Calculated properties

| Compound | Symmetry | Functional | Result |
|---|---|---|---|
| Bi3Po2Te2 | R-3m | r2SCAN | phonon-limited resistivity at 300 K along the best direction in r2SCAN 61.70 μΩ cm; ratio of the highest to the lowest resistivity by direction in r2SCAN 1.93; phonon-limited resistivity at 77 K by Ziman's formula in r2SCAN 17.31 μΩ cm; rise of the phonon-limited resistivity with temperature at 300 K in r2SCAN 0.338 % per K; Drude lifetime of the electrons at 300 K in r2SCAN 4.1 fs; plasma energy in r2SCAN 4.01 eV |
| Al3ZnCuSr | P-6m2, No. 187 | r2SCAN | phonon-limited resistivity at 300 K along the best direction in r2SCAN 9.51 μΩ cm; ratio of the highest to the lowest resistivity by direction in r2SCAN 1.25; phonon-limited resistivity at 77 K by Ziman's formula in r2SCAN 1.52 μΩ cm; rise of the phonon-limited resistivity with temperature at 300 K in r2SCAN 0.376 % per K; Drude lifetime of the electrons at 300 K in r2SCAN 16.1 fs; plasma energy in r2SCAN 5.27 eV |
| Mo5Nb6Hf | P4/mmm, No. 123 | r2SCAN | phonon-limited resistivity at 300 K along the best direction in r2SCAN 16.84 μΩ cm; ratio of the highest to the lowest resistivity by direction in r2SCAN 2.28; phonon-limited resistivity at 77 K by Ziman's formula in r2SCAN 3.19 μΩ cm; rise of the phonon-limited resistivity with temperature at 300 K in r2SCAN 0.362 % per K; Drude lifetime of the electrons at 300 K in r2SCAN 6.8 fs; plasma energy in r2SCAN 5.90 eV |
| Li4Mg2GaAl | R3m | r2SCAN | phonon-limited resistivity at 300 K along the best direction in r2SCAN 11.38 μΩ cm; product of density and phonon-limited resistivity at 300 K 24.5 μΩ cm g/cm³ |
| PtHg4 | Im-3m | r2SCAN | phonon-limited resistivity at 300 K along the best direction in r2SCAN 20.66 μΩ cm; ratio of the highest to the lowest resistivity by direction in r2SCAN 1.00; phonon-limited resistivity at 77 K by Ziman's formula 4.79 μΩ cm; rise of the phonon-limited resistivity with temperature at 300 K in r2SCAN 0.339 % per K; Drude lifetime of the electrons at 300 K in r2SCAN 21.5 fs; plasma energy in r2SCAN 3.32 eV |
| Heusler InCu2Dy | - | r2SCAN | phonon-limited resistivity at 300 K along the best direction in r2SCAN 16.46 μΩ cm; ratio of the highest to the lowest resistivity by direction in r2SCAN 1.00; phonon-limited resistivity at 77 K by Ziman's formula in r2SCAN 3.31 μΩ cm; rise of the phonon-limited resistivity with temperature at 300 K in r2SCAN 0.346 % per K; Drude lifetime of the electrons at 300 K in r2SCAN 11.7 fs; plasma energy in r2SCAN 5.04 eV |
| Hf2ScN3 | P-3m1, No. 164 | r2SCAN | phonon-limited resistivity at 300 K along the best direction in r2SCAN 13.64 μΩ cm; ratio of the highest to the lowest resistivity by direction in r2SCAN 1.19; phonon-limited resistivity at 77 K by Ziman's formula in r2SCAN 1.50 μΩ cm; rise of the phonon-limited resistivity with temperature at 300 K in r2SCAN 0.436 % per K; Drude lifetime of the electrons at 300 K in r2SCAN 6.7 fs; plasma energy in r2SCAN 7.11 eV |
| Pd5Li6As | C2/m, No. 12 | r2SCAN | phonon-limited resistivity at 300 K along the best direction in r2SCAN 7.49 μΩ cm; ratio of the highest to the lowest resistivity by direction in r2SCAN 13.58; phonon-limited resistivity at 77 K by Ziman's formula in r2SCAN 2.33 μΩ cm; rise of the phonon-limited resistivity with temperature at 300 K in r2SCAN 0.366 % per K; Drude lifetime of the electrons at 300 K in r2SCAN 25.8 fs; plasma energy in r2SCAN 3.74 eV |
| TaSc3N4 | Pm-3m, No. 221 | r2SCAN | phonon-limited resistivity at 300 K along the best direction in r2SCAN 17.50 μΩ cm; ratio of the highest to the lowest resistivity by direction in r2SCAN 1.00; phonon-limited resistivity at 77 K by Ziman's formula in r2SCAN 1.95 μΩ cm; rise of the phonon-limited resistivity with temperature at 300 K in r2SCAN 0.433 % per K; Drude lifetime of the electrons at 300 K in r2SCAN 7.1 fs; plasma energy in r2SCAN 6.27 eV |
| Pt3Ga2 | R-3 | r2SCAN | phonon-limited resistivity at 300 K along the best direction in r2SCAN 19.91 μΩ cm; ratio of the highest to the lowest resistivity by direction in r2SCAN 1.18; phonon-limited resistivity at 77 K by Ziman's formula in r2SCAN 4.53 μΩ cm; rise of the phonon-limited resistivity with temperature at 300 K in r2SCAN 0.346 % per K; Drude lifetime of the electrons at 300 K in r2SCAN 13.1 fs; plasma energy in r2SCAN 4.10 eV |
| ZrScN2 | R-3m, No. 166 | r2SCAN | phonon-limited resistivity at 300 K along the best direction in r2SCAN 12.97 μΩ cm; ratio of the highest to the lowest resistivity by direction in r2SCAN 1.08; phonon-limited resistivity at 77 K by Ziman's formula in r2SCAN 0.72 μΩ cm; rise of the phonon-limited resistivity with temperature at 300 K in r2SCAN 0.476 % per K; Drude lifetime of the electrons at 300 K in r2SCAN 8.6 fs; plasma energy in r2SCAN 6.55 eV |
| AlB2 (aluminum diboride) | P6/mmm, No. 191 | r2SCAN | phonon-limited resistivity at 300 K along the best direction in r2SCAN 3.53 μΩ cm; ratio of the highest to the lowest resistivity by direction in r2SCAN 1.19; phonon-limited resistivity at 77 K by Ziman's formula in r2SCAN 0.11 μΩ cm; rise of the phonon-limited resistivity with temperature at 300 K in r2SCAN 0.551 % per K; Drude lifetime of the electrons at 300 K in r2SCAN 14.6 fs; plasma energy in r2SCAN 9.19 eV |